KTmAgO2 (space group Pc) by r2SCAN (remark: 4f levels left out) → computed band gap 0.00 eV
Bi2GeS5 (space group C2/m) by r2SCAN+rVV10 → computed band gap 0.84 eV